r2SCAN+rVV10 gives stannite Ag2CdGeSe4 [No. 121] a density-of-states mass of the electrons of 0.06 mₑ, a density-of-states mass of the holes of 1.42 mₑ, an electrons' least distance to the next band, among the states near their edge of 2.14 eV, an electron mass in the lightest direction of 0.06 mₑ, an electron mass in the heaviest direction of 0.10 mₑ and a distance from the electrons' edge to the other spin's of 0.00 eV.

r²SCAN gives LiSbO3 [No. 52] a bulk modulus of 116 GPa.

r2SCAN+rVV10 gives CsYZnS3 [Cmcm] a density of 3.97 g/cm³, an energy above competing phases of -16 meV/atom and a cohesive energy of 4.47 eV/atom.

r2SCAN, against HSE06's band edges gives the cobalt interstitial in orthorhombic Sc2Mo3O12 a defect's donor level, below the conduction-band bottom of 0.55 eV, a defect's acceptor level, above the valence-band top of 5.07 eV and a defect's deepest level, from the nearer band edge of 1.55 eV.

r2SCAN+rVV10 predicts that stannite Cu2BeSnSe4 [I-42m] has a density of 5.58 g/cm³, a cohesive energy of 3.77 eV/atom and a states at Fermi level of 0.019 per eV per atom.

r²SCAN gives the (100) surface of tetragonal zircon BiVO4 [I41/amd] a surface energy of 0.38 J/m2.

HSE06 with spin-orbit coupling where it matters, at 300 K predicts that AlSbO4 [Cmmm] has a density-of-states mass of the electrons in HSE06 of 0.32 mₑ.

r2SCAN+rVV10 gives PrIrCl [No. 166] (remark: 4f moments left out) a net magnetic moment of 0.00 μB/atom.

r2SCAN+rVV10 gives Zr3Ta2Ga3 [No. 193] a volume of 18.6 Å³/atom.

r²SCAN gives Fe4Ni15As [No. 12] a shear modulus of 98 GPa and a Young's modulus of 255 GPa.

r²SCAN predicts that Ca2Au9Zn3 [No. 15] has a net magnetic moment of 0.00 μB/atom.

r²SCAN predicts that Zr4NiZn [I422] has a shear modulus of 15 GPa and a Young's modulus of 43 GPa.

r²SCAN predicts that a (211)-oriented SmNi2Sn2 surface [No. 129] (NSP calculation) has a work function of 4.05 eV.

r2SCAN+U gives HgNi8Co3(PO4)8 [P1] a volume of 11.2 Å³/atom.

r²SCAN gives a neutral Ni vacancy in CaNi2Si [P63/mmc] a change of the net moment by a vacancy of 0.00 μB.

r2SCANh gives In2GeSe [I-42d] a net magnetic moment of 0.00 μB/atom.

r²SCAN gives SmBN2 [No. 167] a volume of 11.8 Å³/atom.

r²SCAN gives Ti3W [P21/m] a shear modulus of 48 GPa and a Young's modulus of 128 GPa.

r²SCAN gives the hydrogen interstitial in Sr2Pt8As [No. 38] (remark: in a cell of 22 atoms) a binding energy of one added H atom of -0.10 eV and a volume that one added H atom takes up of 3.4 Å³.

r²SCAN gives Au2Ge [Pbcn] a formation energy of 0.13 eV/atom.

r2SCAN+U gives a (103)-oriented Bi2NiO6 surface [No. 136] (remark: may be polar) a surface energy of 1.06 J/m2.

r2SCAN+rVV10 predicts that a (211)-oriented Sc2IrAg surface [No. 225] has a work function of 3.58 eV.

r²SCAN gives a (211)-oriented Ta4FeSi surface [No. 124] an adsorption energy of whole H2O in r2SCAN of -1.20 eV.

r²SCAN predicts that Ta4AlGe [No. 97] has an elongation of the equilibrium shape of 1, a flatness of the equilibrium shape of 1.13, a share of the equilibrium shape on its main form of face of 39 %, a mean surface energy of the equilibrium shape of 2.42 J/m², a formation energy of a 5 nm particle of 0.005 eV per atom and a sphericity of the equilibrium shape of 0.96.